{"compound": "zinc blende AlN with Ga on 4.17% of the cation sites and Y on 4.17% of the cation sites", "system": "stress-free, one quasi-random Al44Ga2Y2N48 cell", "method": "r²SCAN+rVV10", "remark": "the same calculation in HSE06 missed its lab check", "calculated bandgap energy (counting any defect levels) [eV]": 3.7}
{"compound": "rock-salt SrO with 1 Be for Sr in 16 formula units", "system": "stress-free, space group R3m", "method": "HSE06 on r²SCAN+rVV10 geometries", "remark": "not checked against measurements", "calculated bandgap energy [eV]": 5.0}
{"compound": "(Li, Al)-codoped w-ZnO with Li on 25% and Al on 25% of cation sites", "system": "zero stress, single Zn₂₄Li₁₂Al₁₂O₄₈ SQS, homogeneous polarization switching via the nonpolar h-BN-like phase", "method": "HSE06 on r²SCAN+rVV10 geometries", "calculated bandgap energy (at the transition state) [eV]": 2.6}
{"compound": "rock salt GaN with Mg on 6.25% of the cation sites and W on 2.08% of the cation sites", "system": "stress-free, one quasi-random Ga44Mg3WN48 cell", "method": "LDA", "remark": "the same calculation in HSE06 missed its lab check", "calculated bandgap energy (counting any defect levels) [eV]": 0.8}